We ran LDA on the (100) ZnMgSr$_4$N$_4$ surface (space group Cmmm) (8.1-Å-thick slab) and found that its E$_{vac}$ − E$_{CBM}$ is 2.6 eV. We ran PBE on the (110) AlSb surface (space group F$\bar{4}$3m) (10.9-Å-thick slab) and found that its E$_{vac}$ − E$_{CBM}$ is 4.2 eV. Measurements on the (110) surface of AlSb (F-43m) find an electron affinity of 3.6 eV (single crystal, (110) face, 300 K). When the (001) TiGeO$_4$ surface (space group P2$_1$/c) (4.9-Å-thick slab) is calculated with HSE06, the E$_{vac}$ − E$_{CBM}$ is 4.1 eV. We ran PBEsol on the (11$\bar{2}$0) KO$_3$Br surface (space group R3m) (14.8-Å-thick slab) and found that its E$_{vac}$ − E$_{CBM}$ is 2.6 eV. We ran PBE+D3(BJ) on the (001) surface of ferruccite (NaBF$_4$) (space group Cmcm) (10.4-Å-thick slab) and found that its E$_{vac}$ − E$_{CBM}$ is 1.3 eV. When the (100) surface of KCdSb (space group P4/nmm) (4.8 Å film) is calculated with RPBE, the E$_{vac}$ − E$_{CBM}$ is 1.9 eV. We ran PBE+D3(BJ) on a 2D sheet of Sb$_2$Se$_2$Te (space group R$\bar{3}$m) (number of layers: 1) and found that its E$_{vac}$ − E$_{CBM}$ is 4.6 eV. We ran PBE+D3(BJ) on Cd3SSeTe (11-20) (space group P3m1) (8.8-Å-thick slab) and found that its E$_{vac}$ − E$_{CBM}$ is 4.2 eV. We ran PBEsol on the (110) surface of zinc-blende InP (space group F-43m) (12.5 Å film) and found that its E$_{vac}$ − E$_{CBM}$ is 4.1 eV. As measured, it has an electron affinity of 4.38 eV (single crystal, (110) face, photoelectric threshold minus gap). When the (010) AlGa$_2$As$_3$ surface (space group Imm2) (6.1-Å-thick slab) is calculated with PW91, the E$_{vac}$ − E$_{CBM}$ is 4.8 eV. When the (010) TaLaO$_4$ surface (space group P2/c) (11.3-Å-thick slab) is calculated with PBEsol, the E$_{vac}$ − E$_{CBM}$ is 3.0 eV. We ran HSE06@PBE on the (100) orthorhombic MgSiN$_2$ surface (10.6-Å-thick slab) and found that its E$_{vac}$ − E$_{CBM}$ is 2.3 eV. When a 2D sheet of 3R-MoS$_2$ (number of layers: 1) is calculated with r2SCAN, the E$_{vac}$ − E$_{CBM}$ is 4.3 eV. When MoS2 (P63/mmc) is measured, the electron affinity is 4 eV. We ran r2SCAN+D3(BJ)-ATM on a 2D sheet of ScSbTe$_3$ (space group P2/m) (3 monolayers) and found that its E$_{vac}$ − E$_{CBM}$ is 4.9 eV. When a sheet of Be2PI (space group R3m) (3 layers) is calculated with PBE+D3(BJ) (remark: doubtful), the E$_{vac}$ − E$_{CBM}$ is 5.2 eV. When the (010) ZnMgO$_2$ surface (space group Pmc2$_1$) (22.4-Å-thick slab) is calculated with HSE06@PBE, the E$_{vac}$ − E$_{CBM}$ is 3.1 eV.